First-principles data

compound & system & method & remark & result \\
\hline
a free-standing (100) film of 6 cation layers cut from antipolar orthorhombic (Pbca) Hf0.5Zr0.5O2 & indexed on a 10.0 × 5.2 × 5.1 Å cell, Hf and Zr in alternate planes, with 1 HCl taken up on each face per 27 Å² cell & PBEsol on r²SCAN+rVV10 geometries & not checked against measurements; the bare film is only metastable & adsorption energy per HCl relative to the bare film (negative if favorable) -1.929 eV \\
unsupported (011) nanosheet comprising 8 cationic layers of orthorhombic Pca21-HfO2 & polar axis: c, cell: 1x2 (74 Å²), positive face: F⁻ added, negative face: F replaces O, 1 of each per cell & PBEsol on r²SCAN+rVV10 geometries & not checked against measurements; includes the effect of the field from its faces' net charge; the bare film is only metastable & reaction energy ΔEr of the bare film with HF, releasing H2O, per pair of charges placed on the faces (negative if exothermic) -4.391 eV \\
unsupported (101) nanosheet comprising 12 cationic layers of orthorhombic Pca21-ZrO2 & P ∥ c, F⁻(ads) on the P+ face and substitutional F_O on the P− face, 1 of each per 37 Å² cell & PBEsol on r²SCAN+rVV10 geometries & not checked against measurements; rough, as the bare film leaves this phase & reaction energy ΔEr of the bare film with HF, releasing H2O, per pair of charges placed on the faces (negative if exothermic) -2.753 eV \\